{"formula": "threefold-coordinated Si atom with one dangling bond and three Si neighbours, near the interface between HfO₂ and Si(001)", "case": "0.7 Å into the Si from interface 2, the lower (001) face of Si against HfO2, total charge -1, reaction: Si-H + H in a bond of the channel → bare Si + H2", "xc": "HISS", "remark": "one path at one site in one model; only one step of a longer route, starting from an intermediate; the same calculation in HSE06 missed its lab check", "energy of the initial state relative to the neutral dangling bond alone, H2 in the gas and an electron at the conduction edge of Si [eV]": -1.03, "energy of the transition state relative to the neutral dangling bond alone, H2 in the gas and an electron at the conduction edge of Si [eV]": 0.08}
{"formula": "threefold-coordinated Si atom with one dangling bond and three Si neighbours, near the interface between HfSiO₄ and Si(001)", "case": "0.6 Å into the Si from interface 1, the upper (001) face of Si against HfSiO4, total charge -1, reaction: Si-H + H in a bond of the channel → bare Si + H2", "xc": "r2SCAN", "remark": "one path at one site in one model; the bonds that change differ from those named; the same calculation in HSE06 missed its lab check", "energy of the initial state relative to the neutral dangling bond alone, H2 in the gas and an electron at the conduction edge of Si [eV]": 0.03, "energy of the transition state relative to the neutral dangling bond alone, H2 in the gas and an electron at the conduction edge of Si [eV]": 0.86, "energy of the final state relative to the neutral dangling bond alone, H2 in the gas and an electron at the conduction edge of Si [eV]": 0.01}